Calculated properties

Crystal & Symmetry & Method & Result \\
\hline
BiTi₃Te & P2₁/m, #11 & DFT-r2SCAN & V/N 21.7 Å³/atom \\
TlSeS & C2 & DFT-HSE06 & computed energy band gap 1.41 eV \\